With HSE06 on r2SCAN geometries, we obtain for an In atom (neighbours O at 2.05, 2.06, 2.12, 2.16 and 2.20 Å; nearest metal Zn at 3.10 Å; 5.12 Å from the defect) at an O vacancy (charge +1; the missing O was bonded to 1 Ga and 2 Zn; nearest metals Ga at 1.5 Å, Zn at 1.8 Å, Zn at 2.1 Å, Zn at 3.4 Å and Ga at 3.6 Å) in low-density amorphous InGaZnO$_4$ (5.24 g/cm³) (remark: a learned potential made the glass; this form is never the stable one in HSE06) an integrated s spin density within the atom's PAW sphere of 0.003 electrons, a p-orbital spin population in the atom's PAW sphere of 0.002 electrons and a net spin of d character in the atom's projector augmented-wave sphere of 0.001 electrons.